1. K8ThMo6O24 in P-1: r²SCAN formation energy per atom -2.42 eV per atom
2. tau-boride Ti3Co20B6: r²SCAN volume per atom 9.9 Å^3/atom
3. CaEu2B10O19 in #5: r²SCAN magnetization 0.44 T
4. HfRu2Zn in #123: r²SCAN mean Bader atomic volume of hafnium 12.4 Å3, mean Bader atomic volume of ruthenium 18.3 Å3, mean Bader atomic volume of zinc 11.6 Å3
5. Na2Ag2CaBr6 in C2/m: HSE06 calculated band gap 3.98 eV
6. Y4AuO7 in #12: r²SCAN plasma energy 2.26 eV, rms Fermi velocity ⟨v_F²⟩^(1/2) 8.14 ×10⁵ m/s, bulk resistivity × electron mean free path 77.9 ×10⁻¹⁶ Ω m², minimum plasma frequency 0.01 eV, ωp,max 3.91 eV, ρ × λ (best axis) 26.0 ×10⁻¹⁶ Ω m²
7. Rb4Np3O10 in #139: r²SCAN+U volume per atom 17.3 Å^3/atom
8. La2Au4Zn3Ge in #115: r²SCAN average Bader charge of La 1.67 e, average Bader charge of Au -1.04 e, average Bader charge of Zn 0.27 e, average Bader charge of Ge 0.00 e
9. Mn2Pd5Pt2 in #2: r²SCAN second-order elastic constant C24 18.2 GPa, second-order elastic constant C25 7.5 GPa, second-order elastic constant C26 -4.5 GPa, second-order elastic constant C34 -8.8 GPa, second-order elastic constant C35 -23.3 GPa, second-order elastic constant C36 -21.3 GPa
10. Pd3Cu3Au2 in #47: r²SCAN C_abs/V of a small sphere in water (400–700 nm) 21 μm²/μm³, C_abs/V of a small sphere in water (700–1350 nm) 5.0 μm²/μm³
11. C30H30CoF6N6O2 in #2: r²SCAN+rVV10 shifted to the HSE06 gap RI (long-wavelength limit) 1.69, optical dielectric constant 2.84, refractive index at 589 nm 1.72, optical anisotropy Δn in the long-wavelength limit 0.179, refractive-index anisotropy at 589 nm 0.204, νd 26
12. LiF3 in #166: r²SCAN me* 1.50 m0
13. Ni2PdPt in #65: r²SCAN Ni 3d partial density of states at the Fermi level per eV per Ni atom 1.05, Pd 4d partial density of states at the Fermi level per eV per Pd atom 0.65, Pt 5d partial density of states at the Fermi level per eV per Pt atom 0.47
14. Pd2PtGe in Fmmm: r²SCAN plasma energy 2.31 eV, rms Fermi velocity ⟨v_F²⟩^(1/2) 4.62 ×10⁵ m/s, bulk resistivity × electron mean free path 46.1 ×10⁻¹⁶ Ω m², minimum plasma frequency 2.14 eV, ωp,max 2.49 eV, ρ × λ (best axis) 38.9 ×10⁻¹⁶ Ω m²
15. Sr3FeO4F in #140: r²SCAN+U volume per atom 14.6 Å^3/atom
16. Cs2CuSb in #63: r²SCAN+rVV10 antimony 5p occupation number per atom 4.6, antimony 5p band centre (filled states only, valence band top at zero) -1.32 eV